Calculated properties

compound & space group & case & functional & remark & surface formation energy [J m-2] \\
\hline
La3MgAlS7 & P63 & (11-21) surface & r²SCAN & - & 0.78 \\
MnAs₂O₆ (0001) surface & P-31m & - & r²SCAN & - & 0.93 \\
inverse spinel magnesium ferrite (110) surface & Imma & - & r2SCAN+U+rVV10 & may be polar & 1.75 \\
HfPd₃ intermetallic & Pm-3m & (221) facet & r²SCAN & - & 1.94 \\